First-principles data

formula; system; method; remark; result
uncovered (111) face of iridium; Cl atom (bonded to 3 Ir of the surface) of reacted SiMe2Cl2 (split into C2H6ClSi (on Ir) and Cl (on Ir)), adsorption density 0.98 nm⁻²; PBEsol ΔSCF on r2SCAN+rVV10 geometries; "not checked against measurements; other products may be lower"; core-level Cl 2p3/2 binding-energy shift (relative to Cl bonded to Si in gaseous SiMe2Cl2, after adding the adsorbate-free surface's work function) -1.25 eV
bare Mo(110); "Cl atom (bonded to B, and to Mo of the surface; one of 3 alike) of intact adsorbed BCl3, coverage 0.89 per nm²"; PBEsol ΔSCF on r2SCAN+rVV10 geometries; "not checked against measurements; at best metastable, as a reacted form is lower"; Cl 2p3/2 binding energy shift relative to Cl bonded to B in gas-phase BCl3 (work function of the adsorbate-free surface added) -2.38 eV
Si(100)-(2×1), with one H on each dimer atom; "Cl atom (in Cl3Sn; bonded to Sn; one of 3 alike) of reacted SnCl4 (split into Cl3Sn (on Si) and Cl (on Si)), coverage 0.85 per nm²"; r2SCAN ΔSCF on r2SCAN+rVV10 geometries; "not checked against measurements; other products may be lower"; "ΔBE(Cl 2p3/2) vs. Cl bonded to Sn in SnCl4(g) -2.93 eV; ΔBE_initial(Cl 2p3/2) vs. Cl bonded to Sn in SnCl4(g) -1.29 eV; final-state contribution to the Cl 2p3/2 core-level shift relative to Cl bonded to Sn in gas-phase SnCl4 -1.64 eV"
Ru(0001)-(2×2) with 0.25 ML of O in hcp sites; Cl atom (bonded to 3 Ru of the surface) of reacted SnCl4 (split into Cl3Sn (on O and Ru) and Cl (on Ru)), adsorption density 0.99 nm⁻²; r2SCAN ΔSCF on r2SCAN+rVV10 geometries; "not checked against measurements; other products may be lower"; "Cl 2p3/2 binding energy shift relative to Cl bonded to Sn in gas-phase SnCl4 (work function of the adsorbate-free surface added) -2.62 eV; initial-state contribution to the Cl 2p3/2 core-level shift relative to Cl bonded to Sn in gas-phase SnCl4, with the work function of the adsorbate-free surface added 0.43 eV; Cl 2p3/2 final-state shift (screening part only) vs. Sn-bonded Cl in SnCl4(g), after adding the adsorbate-free surface work function -3.05 eV"
clean C54 TiSi2(001) surface; Cl atom (bonded to Ti of the surface) of reacted TaCl5 (split into Cl4Ta (on Si and Ti) and Cl (on Ti)), adsorption density 0.64 nm⁻²; r2SCAN ΔSCF on r2SCAN+rVV10 geometries; "not checked against measurements; the thin slab distorts; the surface is metastable, as it has a lower form; other products may be lower"; "Cl 2p3/2 XPS chemical shift (work function of the adsorbate-free surface added) from the average of the chemically distinct Cl atoms bonded to Ta in gas-phase TaCl5 -4.15 eV; initial-state part of the Cl 2p3/2 shift (relative to Cl bonded to Ta in gaseous TaCl5, the mean over its unlike such atoms, after adding the adsorbate-free surface's work function) -1.95 eV; final-state (screening) part of the Cl 2p3/2 shift (relative to Cl bonded to Ta in gaseous TaCl5, the mean over its unlike such atoms, after adding the adsorbate-free surface's work function) -2.20 eV"
SiO2(101) (α-cristobalite, single SiOH: 4.9 nm⁻²); "Cl atom (in Cl2MoO; bonded to Mo) of the adsorbed product of the step O-MoOCl3* + H → O-MoOCl2* + HCl (earlier: MoOCl4 binds at O-H and loses Cl as HCl), adsorption density 0.61 nm⁻²"; HSE06 ΔSCF on r2SCAN+rVV10 geometries; "not checked against measurements; the product may have lower forms"; ΔBE(Cl 2p3/2) vs. Cl bonded to Mo in MoOCl4(g) -1.42 eV
NH2- and NH-covered beta-phase Si3N4(0001) (6.0 and 6.0 per nm², respectively); "Cl atom (in Cl4H2NSi2; bonded to Si; Cl-Si 2.05 Å; one of 3 alike) of the adsorbed product of the step N-Si(SiCl3)Cl2* + NH3 → N-Si(SiCl3)Cl(NH2)* + HCl (earlier: Si2Cl6 binds at N-H and loses Cl as HCl; SiCl3 = trichlorosilyl), adsorption density 0.67 nm⁻²"; r2SCAN ΔSCF on r2SCAN+rVV10 geometries; "not checked against measurements; the product may have lower forms"; "ΔBE(Cl 2p3/2) vs. Cl bonded to Si in Si2Cl6(g) -2.14 eV; ΔBE_initial(Cl 2p3/2) vs. Cl bonded to Si in Si2Cl6(g) -1.23 eV; final-state contribution to the Cl 2p3/2 core-level shift relative to Cl bonded to Si in gas-phase Si2Cl6 -0.91 eV"
OH-terminated m-HfO2(-111) (terminal OH: 2.3 nm⁻², bridging OH: 2.3 nm⁻²); "Cl atom (in Cl5Si2; bonded to Si, and to Hf of the surface; one of 2 alike) of the adsorbed product of the step O-H* + Si2Cl6 → O-Si(SiCl3)Cl2* + HCl (SiCl3 = trichlorosilyl), adsorption density 0.76 nm⁻²"; PBEsol ΔSCF on r2SCAN+rVV10 geometries; "not checked against measurements; the product may have lower forms"; ΔBE(Cl 2p3/2) vs. Cl bonded to Si in Si2Cl6(g) -2.40 eV